α-niobium dioxide (I41/a)
functional: r²SCAN+rVV10
largest acousto-optic figure of merit for longitudinal sound: 189.94 10⁻¹⁵ s³/kg
largest Brillouin figure n⁷p²/ρv: 8059.8 10⁻⁹ m² s/kg
change of the mean refractive index with pressure: 8.39 10⁻³ per GPa
largest stress-optic coefficient: 63.7 per TPa